Q: What does HSE06-D3(BJ)//r2SCAN+rVV10 give for the reaction O-H* + Sn(iPr)(NMe2)3 → O-Sn(iPr)(NMe2)2* + HNMe2 (first ligand exchange) on hydroxylated α-Al₂O₃(0001) surface bearing 15.3 bridging OH per nm² (cell area 1.37 nm²) (remark: the saddle may be that of another motion)?
A: The calculated thin-slab band gap with surface states for the activated complex is 4.42 eV.

Task: estimate the HSE06-D3(BJ)//r2SCAN+rVV10 result for the etch step (*Ge)3GeBr + H(g) → (*Ge)2GeHBr + *Ge• (H• breaking the Ge-Ge back bond) on Ge(111) surface with each topmost Ge atom bonded to one Br atom (cell area 1.25 nm²) (remark: its electronic state is in doubt; its k-points omit Γ, so the gap may be too wide).
Answer: calculated E_gap (thin slab, incl. surface states, products adsorbed) 0.32 eV